Simulation summary

Calculations on an O atom (bonded to 1 In, 1 Ga and 2 Zn; 3.28 Å from the defect) at an O vacancy (charge 0; the missing O was bonded to 1 Ga and 2 Zn; nearest metals Ga at 1.4 Å, Zn at 1.6 Å, Zn at 2.4 Å, Zn at 3.2 Å and In at 3.5 Å) in low-density a-InGaZnO4 (ρ = 5.24 g/cm³) with HSE06 on r²SCAN geometries (remark: such values missed their lab check; a learned potential made the glass) yield a C_Q (e²qQ/h) of ¹⁷O of -2.81 MHz. With r2SCAN meta-GGA, we obtain for an O atom (bonded to 2 In and 1 Ga; 3.96 Å from the defect) at interstitial H (charge -1; as a hydroxyl; nearest metals In at 2.5 Å, Ga at 2.5 Å, In at 2.6 Å, In at 2.6 Å and In at 2.9 Å) in non-crystalline In-Ga oxide of metal composition In:Ga = 2:1 (remark: such values missed their lab check; a learned potential made the glass; it may ionize in a larger cell; metals trap two of the electrons, and in HSE06 such forms are almost never as stable as charge +1; includes a lasting rearrangement of the glass) a C_Q (e²qQ/h) of ¹⁷O of 4.56 MHz and a quadrupolar asymmetry parameter η_Q of 0.43. With r2SCAN meta-GGA, we obtain for an O atom (bonded to 3 Zn; to 4 Zn without the defect; 3.97 Å from the defect) at an O vacancy holding one H (charge -1; as H on metal; the missing O was bonded to 1 Ga and 3 Zn; nearest metals Zn at 1.5 Å, Zn at 1.6 Å, Zn at 1.8 Å, Zn at 2.0 Å and Zn at 3.3 Å) in non-crystalline Ga-Zn oxide of metal composition Ga:Zn = 1:2 (remark: such values missed their lab check; a learned potential made the glass; metals trap two of the electrons, and in HSE06 such forms are almost never as stable as charge +1) a C_Q (e²qQ/h) of ¹⁷O of 4.30 MHz and a quadrupolar asymmetry parameter η_Q of 0.19. With HSE06 on r²SCAN geometries, we obtain for an O atom (bonded to 1 In and 2 Ga; 2.53 Å from the defect) at an O vacancy holding two H (charge 0; as two H on metals; the missing O was bonded to 3 Ga; nearest metals Ga at 2.0 Å, Ga at 2.0 Å, Ga at 2.5 Å, Ga at 3.2 Å and Ga at 3.6 Å) in amorphous In-Ga oxide (In:Ga = 1:5) (remark: such values missed their lab check; a learned potential made the glass) a C_Q (e²qQ/h) of ¹⁷O of 6.27 MHz. With LAK on r²SCAN geometries, we obtain for an O atom (bonded to 3 In and 1 Ga; 3.29 Å from the defect) at an O vacancy holding one H (charge +1; as H on metal; the missing O was bonded to 2 In and 2 Zn; nearest metals Zn at 2.0 Å, In at 2.1 Å, In at 2.4 Å, Zn at 2.6 Å and Zn at 3.1 Å) in amorphous In-Ga-Zn oxide (In:Ga:Zn = 3:1:1) (remark: such values missed their lab check; a learned potential made the glass; the sign means little, as η is near 1) a C_Q (e²qQ/h) of ¹⁷O of -1.14 MHz. With HSE06 on r²SCAN geometries, we obtain for an O atom (bonded to 1 Ga and 2 Zn at 1.84 to 1.97 Å) in amorphous multicomponent oxide with In, Ga and Zn cations in a mole ratio of 1:1:2 (no defects, quench #3) (remark: such values missed their lab check; a learned potential made the glass) a C_Q (e²qQ/h) of ¹⁷O of 6.39 MHz. Calculations on an O atom (bonded to 1 In, 1 Ga and 1 Zn; 2.84 Å from the defect) at an O vacancy (charge +2; the missing O was bonded to 2 Ga and 1 Zn; nearest metals Zn at 2.1 Å, Ga at 2.7 Å, Ga at 2.9 Å, Ga at 3.3 Å and Ga at 3.3 Å) in amorphous multicomponent oxide with In, Ga and Zn cations in a mole ratio of 1:2:1 with HSE06 on r²SCAN geometries (remark: such values missed their lab check; a learned potential made the glass; includes a lasting rearrangement of the glass) yield a C_Q (e²qQ/h) of ¹⁷O of 5.55 MHz.